Computed values

Nb on Hf's site in a stack of monoclinic HfO2(010) between TiN(001) electrodes with 7.5 more O per nm², 3.0 Å from the outermost electrode plane at interface 1, site bonded to 7 O, 9.4×10¹³ cm⁻² by r2SCAN meta-GGA (remark: one site in one model; only its sign was checked against measurements) → ΔSBH for electrons (positive = increase in effective work function) -0.11 eV
AlN (aluminum nitride), substitutional ruthenium impurity at the aluminum site, charge +2, spin 1/2, about Cs symmetry, nucleus: Al with 4 N at 1.86 to 1.96 Å, 3.18 Å from the atom with the most spin, mean of 2 alike by DD-PBE0 on HSE06 geometries (remark: the isotropic part lacks core polarization) → isotropic component of the aluminum-27 hyperfine interaction 14.7 MHz, b(²⁷Al) = (A∥ − A_iso)/2 2.25 MHz
h-boron nitride in P63/mmc, hexagonal, substitutional aluminum impurity at the boron site adjacent to a substitutional carbon impurity at the boron site, at the measured lattice, charge 0, spin 1/2, about C1 symmetry, nucleus: B with 3 N at 1.45 Å, 2.48 Å from the atom with the most spin by HSE06 hybrid DFT (remark: in a test radical the isotropic part was over 25% off the all-electron value) → smallest-magnitude ¹¹B A-tensor principal component -0.76 MHz, intermediate-magnitude principal value of the ¹¹B hyperfine tensor 1.25 MHz, ¹¹B hyperfine tensor eigenvalue of largest magnitude 4.89 MHz, core-polarization contribution to the ¹¹B isotropic hyperfine coupling constant -2.89 MHz
a 4-layer stack of GaS in AbbA CaaC AccA CaaC stacking, sites lettered from the bottom, anions in capitals by rev-vdW-DF2 (remark: not checked against measurements) → V_2 − V_1 (mean electrostatic potential at each layer's atoms, layers numbered from the bottom) 23.2 mV, V_3 − V_2 (mean electrostatic potential at each layer's atoms, layers numbered from the bottom) -0.3 mV, V_4 − V_3 (mean electrostatic potential at each layer's atoms, layers numbered from the bottom) -7.9 mV
(-111)-oriented monoclinic HfO2 after surface hydroxylation (2.3 × 10¹⁴ terminal and 2.3 × 10¹⁴ bridging OH groups/cm²), O atom (bonded to C and Hf; one of 2 alike) of intact adsorbed Hf(OiPr)4, surface coverage 0.57 nm⁻² by r2SCAN ΔSCF on r2SCAN+rVV10 geometries (remark: not checked against measurements) → core-level O 1s binding-energy shift (relative to O bonded to C and Hf in gaseous Hf(OiPr)4) -0.73 eV, initial-state part of the O 1s shift (relative to O bonded to C and Hf in gaseous Hf(OiPr)4) 0.26 eV, final-state (screening) part of the O 1s shift (relative to O bonded to C and Hf in gaseous Hf(OiPr)4) -0.99 eV
diamond (carbon), tin–vacancy pair, charge 0, spin 1, about D3d symmetry, nucleus: Sn with 6 C at 2.09 Å, part of the defect, 2.09 Å from the atom with the most spin by r2SCAN on HSE06 geometries → net spin within the atom's Voronoi cell 0.003 electrons
O/Ru(0001) at θ = 1/4 ML, hcp hollow sites, (2×2), band of the skeletal bend at C bonded to three C and Pt (mixed with the skeletal bend at Pt bonded to seven C and two Ru; skeletal bend at CH bonded to two C and Pt; the lower in wavenumber of 2 such; one mode per cell) at the reacting site after the step Pt(MeCp)Me3 → Pt(MeCp)Me2* + Me*, in-plane cell area of 1.0 nm² by DFT (PBEsol) (remark: not checked against measurements; the product may have lower forms) → IR intensity per cell with the field normal to the surface 0.6 km/mol
an As dangling bond (backed by one As, one Ga and one In) with Se in place of the As near the interface of Al2O3 on As-terminated In0.5Ga0.5As(001), 1.3 Å into the In0.5Ga0.5As from interface 2, the lower As-terminated (001) face of In0.5Ga0.5As against Al2O3 by r2SCAN meta-GGA (remark: one site in one model; not checked against measurements) → passivation reaction energy (negative if exothermic) exchanging atoms with trigonal Se and grey As (Fermi level at mid-gap of In0.5Ga0.5As) -0.78 eV
layer of (100)-oriented o-Hf0.5Zr0.5O2 with an amorphous SiO2 underlayer, Zr atom (bonded to 6 O at 2.03 to 2.49 Å and 1 N at 2.06 Å; bonded to the added N; 1.4 Å into the orthorhombic Hf0.5Zr0.5O2 from the interface) at an O vacancy with added N (charge -1; 0.3 Å into the orthorhombic Hf0.5Zr0.5O2 from the interface) in a stack by HSE06 ΔSCF (remark: atoms' shifts narrowly missed their lab check; one small model of the interface; the alloy is an ordered stand-in) → EB(Zr 3d, with defect) − EB(Zr 3d, same atom without defect) -0.92 eV
zircon-type ZrSiO4, substitutional nitrogen impurity at the oxygen site adjacent to a substitutional phosphorus impurity at the silicon site, charge +1, spin 1/2, about Cs symmetry, nucleus: P with 3 O at 1.54 Å and 1 N at 1.63 Å, part of the defect, 1.63 Å from the atom with the most spin by HSE06 hybrid DFT (remark: the isotropic part lacks core polarization) → isotropic ³¹P hyperfine coupling constant -87.2 MHz, ³¹P anisotropic hyperfine coupling constant b (A∥ = a + 2b) -2.12 MHz
amorphous 1:4:1 indium-gallium-zinc oxide, O atom (bonded to 3 Ga; 3.43 Å from the defect) at interstitial H (charge +1; as a hydroxyl; nearest metals Ga at 2.4 Å, Ga at 2.4 Å, Ga at 2.8 Å, Zn at 2.9 Å and Ga at 3.0 Å) by r2SCAN meta-GGA (remark: not checked against measurements; a learned potential made the glass; without the cell's charged background, about 0.2 eV higher per unit of positive charge; with the core hole its sign may differ) → initial-state O 1s core-level shift (CLS) from the mean O binding energy in the defect-free film 1.01 eV, O 1s binding energy shift in the initial-state approximation, relative to the same atom without the defect 0.44 eV
Σ9 (221)[1-10] symmetric tilt grain boundary in face-centred cubic Cu with Pb replacing Cu at the boundary, one Pb atom per 0.39 nm² of GB area, tension normal to the GB at 0 K, lateral lattice parameters fixed, 80-site bicrystal, minimum width 5.1 Å, GB spacing 12 Å by r2SCAN meta-GGA (remark: not checked against measurements; the boundary with Pb gave way in part first, so it may depend much on the loading steps) → change in ideal tensile strength relative to the clean grain boundary -24.4 %
gas-phase dissociative ionization e⁻ + IrCp(CO) → IrCp⁺ + CO + 2 e⁻ by CCSD(T)//ωB97X-D3(BJ) (remark: not checked against measurements; a ground state's spin is unsure) → thermochemical threshold Eth(0 K) 9.29 eV
diamond-cubic Ge in Fd-3m, Si on Ge's site next to a vacancy of Ge, net spin 1 μB at charge -1 and 2 μB at charge -2 by DD-r2SCAN (remark: the spin is unsure; the pair isn't bound at some charges; such values missed their lab check) → vertical PL energy, conduction band electron captured by the defect at q = -1 0.31 eV, vertical defect-to-conduction-band transition energy, initial charge -2 0.38 eV, vertical emission energy for radiative hole capture at charge state -2 0.32 eV, vertical photoionization energy for hole emission from charge state -1 0.39 eV
initially bare ZrN(100), after adsorbing 9.5 F per nm², reaction 1/2 F2(g) → F(surface), 0.84 nm² cell by RPBE//r2SCAN+rVV10 (remark: not checked against measurements; a rebuilt layer, which a real surface needn't reach; its electronic state is in doubt) → mean energy change of the reaction on going from zero to this coverage -4.39 eV, mean energy of reaction for raising the coverage from 7.2 per nm² to this value -4.25 eV
vapor-phase conversion of BH2CH3 and SiH4 into BH3 and SiH3CH3 by exchange of ligands by transition-state theory with Eckart tunneling on r2SCAN-D4//ωB97X-D3(BJ) (remark: not checked against measurements) → log10 rate constant (cm3 molecule-1 s-1, 100 °C, high-P limit) -22.9, log10 rate constant (cm3 molecule-1 s-1, 200 °C, high-P limit) -21.0, log10 rate constant (cm3 molecule-1 s-1, 300 °C, high-P limit) -19.7, log10 rate constant (cm3 molecule-1 s-1, 400 °C, high-P limit) -18.8
V_O with 2 added F near the a-HfO2/a-InGaZnO4 interface, d_int = 5.7 Å (in a-HfO2, from interface #1) by r2SCAN meta-GGA (remark: one site in one model; a lower structure may be missing; includes a wider rearrangement of the stack; not checked against measurements) → BE (positive if bound) vs. 2 separate interstitial F 5.5 Å into a-HfO2, EF set at the a-InGaZnO4 VBM 2.36 eV
NbN (niobium mononitride) in P-6m2, hexagonal, vacancy-mediated beryllium diffusion, Nb-site species + V_Nb pair, chemical-potential range cut off by elemental precipitation or spontaneous vacancies, stability against other compounds not imposed by r2SCAN meta-GGA (remark: this method missed its lab check; diffusion in real samples may be far faster) → Ea for diffusion, equilibrium cv, Nb-rich 5.07 eV, Ea for diffusion, equilibrium cv, N-rich 2.41 eV
InAlP2 in the P-4m2 structure with 3.12% substitution of In by Be (3.4×10²⁰ cm⁻³), ordered alloy, neutral dopants in a periodic supercell, undoped r2SCAN lattice parameters, without SOC by r2SCAN meta-GGA (remark: the same calculation in HSE06 missed its lab check) → optical effective mass along c of the undoped host in the rigid-band approximation at the same hole concentration 0.715 m0, m_opt,⊥c of the pristine host under rigid-band hole doping to the same carrier concentration 0.541 m0
Hf on Zr's site in amorphous Cu50Zr50, mean over sites by RPBE on r2SCAN geometries (remark: not checked against measurements; a learned potential made the glass; only 1 site gave a value) → substitutional energy with respect to bulk hafnium and bulk zirconium 0.02 eV
perovskite BaZrO3 with 1 In substituting for Zr and 1 H interstitial per 8 formula units, configuration: lowest-energy found, stress: none, space group: Pm, axes: pseudocubic (a ≤ b ≤ c) by DFT (PBEsol) (remark: the same calculation in PBEsol on the r2SCAN+rVV10 structure missed its lab check) → electronic contribution to the permittivity along a 4.83, optical dielectric constant along the b axis 4.78, optical-frequency dielectric constant for E ∥ c 4.89
intermediate formed when Rh(CH3)2Cl undergoes gas-phase ligand exchange with Al(CH3)3 to yield Rh(CH3)3 and Al(CH3)2Cl, S = 0, new bonds formed and old bonds not yet broken by PBE0-D3(BJ)//ωB97X-D3(BJ) (remark: not checked against measurements) → H(298 K) − ΣH(free reactants, 298 K) -182.2 kJ/mol
gas-phase oxidative addition IrCp + HCl → IrHCpCl by PBE0-D3(BJ)//ωB97X-D3(BJ) (remark: the same calculation in ωB97M-V missed its lab check on transition metals' reaction enthalpies; strong spin-orbit coupling is left out) → enthalpy change of the reaction at 298 K -343.0 kJ/mol
amorphous 3:1:1 indium-gallium-zinc oxide, O atom (neighbours Zn at 1.91 Å (which has 4 O), Zn at 1.97 Å (3 O), In at 2.04 Å (4 O); 2.39 Å from the defect) at an O vacancy (charge 0; the missing O was bonded to 2 In and 2 Zn; nearest metals Zn at 1.6 Å, Zn at 1.8 Å, In at 1.8 Å, In at 2.5 Å and Zn at 3.7 Å), broadening = 1 eV, energy calibrated to expt. ZnO peak by r2SCAN with a full core hole (remark: such values missed their lab check; a learned potential made the glass) → O K-edge absorption onset at a cross section of 0.25 Mb 530.59 eV, E_centroid (O K-edge XAS, 528–548 eV) 538.43 eV, O K-edge NEXAFS peak position (1st of 2) 532.1 eV, energy position of oxygen K-edge XANES peak 2 of 2 536.9 eV
an O vacancy near the interface of orthorhombic Hf0.5Zr0.5O2(100) on amorphous Al2O3, 4.6 Å into the orthorhombic Hf0.5Zr0.5O2 from interface 2, at a site bonded to 1 Hf + 2 Zr by HSE06 hybrid DFT (remark: one site in one model) → net spin magnetic moment in charge state -1 1 μB, shortest Hf–Zr separation across the vacancy, charge state -1 3.39 Å, largest Hirshfeld-projected spin on any one atom, an Zr atom, charge state -1 0.24 μB
gaseous Nb(O)Et3, name: triethyloxoniobium by binary-encounter-Bethe (BEB) theory on Hartree-Fock orbitals with an ωB97M-V threshold (remark: not checked against measurements) → Maxwellian-averaged ionization rate coefficient at an electron temperature of 2 eV 6.1e-16 m³/s, Maxwellian-averaged ionization rate coefficient at an electron temperature of 3 eV 4.6e-15 m³/s, Maxwellian-averaged ionization rate coefficient at an electron temperature of 5 eV 2.9e-14 m³/s, Maxwellian-averaged ionization rate coefficient at an electron temperature of 10 eV 1.5e-13 m³/s
GeO2 on Ge(001) (model 2), O atom (bonded to 2 Ge at 1.73 to 1.78 Å with an angle of 125°; 3.7 Å from the defect's centre; 1.7 Å into the amorphous GeO2 from the interface) at a Ge dangling bond (backed by three Ge) (charge -1; 0.3 Å into the amorphous GeO2 from the interface) in a stack by r2SCAN ΔSCF on HSE06 geometries (remark: atoms' shifts narrowly missed their lab check; one small model of the interface) → EB(O 1s, with defect) − EB(O 1s, same atom without defect) -0.56 eV
bare Ir(111) surface, ordered monolayer of the sulfonic acid C4H10O3S (R-SO3H → RSO3* + ½ H2, R = butyl), 3.93 molecules/nm², 1 per cell by rev-vdW-DF2 → gauche defect count of the molecular tails 0 per cell, average number of bonds formed with the substrate 2 per molecule, average distance from the adsorbate's O to the surface Ir atoms it is bonded to 2.13 Å
bare tetragonal SrTiO3(001), SrO-ended, ordered monolayer of the phosphonic acid C8H19O3P (R-PO(OH)2 → RPO3H* + H*, R = octyl, H* on a surface anion), 3.3 molecules/nm², 1 per cell by rev-vdW-DF2 (remark: not checked against measurements) → SAM formation energy per molecule vs the unfunctionalized surface and gas-phase precursor (negative if exothermic) -3.45 eV, grafting energy per unit area from the vapour onto the ungrafted surface (negative = favourable) -11.4 eV/nm²
excess argon atom in a-TiSi, averaged over structural models by r2SCAN meta-GGA (remark: not checked against measurements; the chain of hops may not join up in DFT; a learned potential made the glass) → zero-point correction to the activation energy of permeation (from Ar gas) 0.04 eV
zinc-blende SiGe in F-43m, Mn on Si's site, an ordered alloy, charge -2, spin 5/2, about Td symmetry, nucleus: Ge with 3 Si at 2.37 Å and 1 Mn at 2.46 Å, 2.46 Å from the atom with the most spin, mean of 4 alike by PBEsol on HSE06 geometries → net spin within the atom's Voronoi cell 0.046 electrons
RuAl (ruthenium aluminide) in Pm-3m, cubic, substitutional zirconium impurity at the ruthenium site by PBEsol on r2SCAN geometries (remark: not checked against measurements) → defect formation energy of dissolved Zr, chemical potentials fixed by bulk Zr and bulk Ru 0.49 eV